DFT results

When PdIn in P6/mmm is calculated with r²SCAN, the lattice constant a is 5.606 Å and the lattice constant c is 4.478 Å.
When the (010) face of orthorhombic MoNi2Ru3 in Amm2, No. 38 (6.7 Å film) is calculated with GGA-PBEsol, the density of states within about 0.2 eV of the Fermi level is 1.415 states/eV per atom.
When C_N (site 1 of 5) in monoclinic AlGa7N5P3 in Pm, No. 6 (1 in 10) is calculated with SevenNet-l3i5 (machine-learned potential), the substitution energy is 1.7 eV.
We ran BEEF-vdW on tetragonal CoFeGa in I4mm, No. 107 and found that its magnetic moment is 1.2 μB per atom.
When hexagonal BaO3Pd in P63mc, No. 186 is calculated with GGA-PBEsol, the elastic constant C33 is 199.3 GPa, the elastic constant C44 is 11.85 GPa, the Poisson's ratio (Hill average) is 0.321, the longitudinal speed of sound in a polycrystal is 4.040 km/s, the transverse speed of sound in a polycrystal is 2.073 km/s and the elastic Debye temperature is 281.5 K.
We ran r²SCAN on the (001) face of beta-potassium borohydride (6.5 Å film) and found that its calculated band gap is 6.5 eV.
When neutral V_Zn (site 1 of 3) in orthorhombic Mg2O7Zn5 in Imm2, No. 44 (28-atom cell) is calculated with r²SCAN, the mean outward shift of the defect site's first shell of neighbours is 0.197 Å and the largest shift of a host atom is 0.231 Å.
We ran GGA-PBEsol on a (0001) thin film of Sn2V (about 7 Å thick, with Ge for the outermost Sn) and found that its mean distance to the nearest neighbour is 2.664 Å, its height between the outermost atoms is 4.657 Å and its distance from a replaced site to the nearest atom of the rest of the film is 2.672 Å.
We ran HISS+SOC on the (11-20) face of trigonal C2Nb2TaV in P3m1, No. 156 (4.6 Å film) and found that its work function is 3.3 eV.
We ran r²SCAN on neutral H_i in rhombohedral MnO6V2Zr in R3, No. 146 (40-atom cell, from the pure elements) and found that its formation energy is 0.9 eV.
We ran GGA-PBEsol on hexagonal Ge2Pd6S in P-62m, No. 189 and found that its lattice constant a is 6.911 Å and its lattice constant c is 3.151 Å.
We ran DFT-LDA on the (100) face of tetragonal AlAs3B2 in I-4m2, No. 119 (3.5 Å film) (remark: doubtful: it includes the strain energy of another functional's geometry) and found that its surface energy is 0.8 J/m².